Computed values

LiRhSn4 [I4/mcm, #140] was studied in r²SCAN, where its nearest-neighbour Rh–Sn distance equals 2.81 Å and its nearest-neighbour Li–Rh distance equals 2.85 Å. Within r²SCAN, Cu3Al14Se24 [Cm] is found to have a nearest-neighbour Cu–Se distance of 2.32 Å and a nearest-neighbour Al–Se distance of 2.36 Å. SrMg16Al12 [R3m] was studied in r²SCAN, where its distance between nearest aluminum atoms equals 2.65 Å, its nearest-neighbour Mg–Al distance equals 2.79 Å, its distance between nearest magnesium atoms equals 3.05 Å and its nearest-neighbour Sr–Mg distance equals 3.13 Å. Nb4SnSiC2 [P-6m2] was studied in r²SCAN, where its nearest-neighbour Nb–C distance equals 2.20 Å, its nearest-neighbour Nb–Si distance equals 2.65 Å and its nearest-neighbour Nb–Sn distance equals 2.98 Å. Within r²SCAN, RbCuAm2S4 [Cmcm] is found to have a nearest-neighbour Cu–S distance of 2.30 Å, a nearest-neighbour Am–S distance of 2.76 Å and a nearest-neighbour Rb–S distance of 3.28 Å. Within r²SCAN, Sc4Cu2AuGa [R-3m, #166] is found to have a nearest-neighbour Sc–Cu distance of 2.79 Å, a nearest-neighbour Sc–Au distance of 2.86 Å and a nearest-neighbour Sc–Ga distance of 2.86 Å. Within r²SCAN, Na3LiPb3O8 [R-3m, #166] is found to have a nearest-neighbour Pb–O distance of 2.17 Å, a nearest-neighbour Li–O distance of 2.20 Å and a nearest-neighbour Na–O distance of 2.38 Å. Within r²SCAN+rVV10, Dy2GeI2 [P-3m1] is found to have a nearest-neighbour Dy–Ge distance of 2.88 Å and a nearest-neighbour Dy–I distance of 3.14 Å.